Simulation summary

| Formula | System | Theory | Remark | Last normal stress before it first gives way [GPa] |
|---|---|---|---|---|
| Hg substituting for Al at the Σ7 (321)[-111] symmetric tilt grain boundary in fcc Al | mercury at an areal density of one atom per 0.30 nm² of interface, tensile loading normal to the interface at 0 K, no transverse strain allowed, 52-site bicrystal with a minimum width of 4.9 Å and interfaces 14 Å apart | RPBE | not checked against measurements | 2.8 |